Computed values

Y2TeO6 (P321) / r²SCAN / formation enthalpy -2.78 eV atom⁻¹
K2Cu3Se3 (C2/m) / r2SCAN+rVV10 / formation enthalpy -0.69 eV atom⁻¹
PdCdAs (F-43m) / r²SCAN / formation enthalpy -0.24 eV atom⁻¹
Mg2BeP2 (P6_3/mmc) / HSE06 / formation enthalpy -0.58 eV atom⁻¹
BaPbTi2O6 (P4mm) / r2SCANh / formation enthalpy -2.98 eV atom⁻¹
PtTe5 (P-3m1) / r2SCAN+D4 / formation enthalpy -0.15 eV atom⁻¹
Sc3P2S (P-3m1) / r²SCAN / formation enthalpy -1.89 eV atom⁻¹
LiAlSe2 (I-42d) / r2SCAN+rVV10 / formation enthalpy -1.25 eV atom⁻¹